| compound | functional | remark | result |
|---|---|---|---|
| NaErS2 (0001) with a TlErS2 (0001) overlayer | r²SCAN+rVV10 | - | ideal work of separation 0.888 J/m²; minimum distance across the interface d_min 3.01 Å; interface dipole 1.66 eV |
| palladium silicide (11-21) with a zirconium (10-11) overlayer, coincidence cell 2 | r²SCAN+rVV10 | - | ideal work of separation 3.91 J/m²; minimum distance across the interface d_min 2.72 Å; work function difference (Zr minus Pd2Si) -1.08 eV |
| copper gallium sulfide (110) with a RbNdO2 (10-14) overlayer | r²SCAN+rVV10 | - | ideal work of separation 0.818 J/m²; minimum distance across the interface d_min 1.82 Å; interface dipole -2.43 eV |
| Pm-3m Ti3AlC(100) on Fm-3m Au(111), fit 4 | r²SCAN+rVV10 | - | ideal work of separation 3.12 J/m²; minimum distance across the interface d_min 2.51 Å; work function difference (Ti3AlC minus Au) -1.52 eV |
| tin tungstate (010) with a tantalum nitride (10-10) (P-62m) overlayer | r²SCAN+rVV10 | this method failed a lab check: work of separation | ideal work of separation 2.65 J/m² |
| gold (111) on K-ended potassium magnesium fluoride (001) | r²SCAN+rVV10 | this method failed a lab check: a work of adhesion's change between two substrates | ideal work of separation 0.350 J/m²; work of adhesion (capped at twice the metal surface energy) 0.353 J/m²; contact angle θ 135 degrees |
| dimolybdenum boride (001) with a platinum manganese (001) overlayer | r²SCAN+rVV10 | - | ideal work of separation 4.41 J/m²; minimum distance across the interface d_min 2.64 Å; work function difference (MnPt minus Mo2B) -0.321 eV |
| Ni2In3 (0001) with a lithium (110) overlayer, coincidence cell 3 | r²SCAN+rVV10 | - | ideal work of separation 2.01 J/m²; minimum distance across the interface d_min 2.67 Å; work function difference (Li minus Ni2In3) -1.02 eV |
| zirconium dichloride (0001) with a germanium selenide (100) overlayer | r²SCAN+rVV10 | - | ideal work of separation 0.302 J/m²; minimum distance across the interface d_min 3.47 Å; interface dipole 0.176 eV |
| magnesium oxide (100) with a SrCuAs (10-10) overlayer | r²SCAN+rVV10 | - | ideal work of separation 0.630 J/m²; minimum distance across the interface d_min 2.06 Å; interface dipole 0.819 eV |
| F-43m AgI(110) on F-43m InP(110) | r²SCAN+rVV10 | - | ideal work of separation 0.645 J/m²; minimum distance across the interface d_min 2.38 Å; interface dipole 0.388 eV |
| beryllium telluride (110) with a V3B4 (110) overlayer | r²SCAN+rVV10 | this method failed a lab check: work of separation | ideal work of separation 1.24 J/m² |
| CuPd (110) on Ta-ended tungsten carbide-type tantalum nitride (10−12) | r²SCAN+rVV10 | - | ideal work of separation 4.07 J/m²; work of adhesion (capped at twice the metal surface energy) 3.90 J/m²; contact angle θ 0 degrees; interlayer distance at the interface 1.86 Å |
| V(110) on Zr-ended Zr2SnC(0001) (211 MAX structure) | r²SCAN+rVV10 | - | ideal work of separation 4.29 J/m²; work of adhesion (capped at twice the metal surface energy) 4.29 J/m²; contact angle θ 62.1 degrees; interlayer distance at the interface 2.60 Å |
| lead selenide (100) with a barium zirconate (100) overlayer | r²SCAN+rVV10 | - | ideal work of separation 1.14 J/m²; minimum distance across the interface d_min 2.79 Å; interface dipole -0.453 eV |
| bismuth oxyfluoride (001) with an ε-GaSe (0001) overlayer | r²SCAN+rVV10 | - | ideal work of separation 0.291 J/m²; minimum distance across the interface d_min 3.00 Å; interface dipole -0.0993 eV |